Computed values

When orthorhombic Rb₂CoMn₂S₄ [C222, orthorhombic] is calculated with r²SCAN, the largest atomic moment is 3.97 μB and the magnetisation is 0.00 T.

We ran r²SCAN on NdCuSi [P63/mmc] and found that its formation energy is -0.68 eV per atom.